Computed values

crystal; symmetry; case; theory; remark; result
tetragonal ScTiPd6; P4/mmm, no. 123; biaxially strained by -2% in the (001) plane; PBEsol; doubtful; density of states within about 0.2 eV of the Fermi energy 0.433 states/eV per atom
Mn5Al2; R-3m; -; SevenNet-0 (machine-learned potential); -; E_form -0.13 eV/atom
monoclinic Ca3RhCu; P21/m, no. 11; biaxially strained by -1.6% in the (100) plane; MACE-MPA-0 (machine-learned potential); -; "elastic strain energy 2.316 meV per atom; average of the two in-plane principal stresses (tension taken as positive) -0.943 GPa"
mawsonite (Cu6Fe2SnS8); -; +3% biaxial strain in (001), no Poisson relaxation; HSE06; not the ground state; maximum local spin moment 3.606 μB